When a neutral Cu-site vacancy in Cu₂Au₆Al in #69 (Cu-rich growth conditions) is calculated with r2SCAN, the formation energy before geometry optimization is 0.48 eV and the change in net magnetic moment is 0.0 Bohr magnetons.